Calculated properties

low-cristobalite SiO2(101) carrying 4.9 single silanol (≡Si–OH) sites per nm², etch step (*O)SiF3 + CF2(g) → SiF3-CF2-*O (CF2 inserting into the Si-O back bond; once the site has reacted with 2 HF), 1.63 nm² cell | r²SCAN+rVV10 (remark: charges from the smooth valence density) | total Bader charge of the atoms that came from the gas (at the transition state): -0.19 e | total Bader charge of the atoms that came from the gas (with the products adsorbed): -0.10 e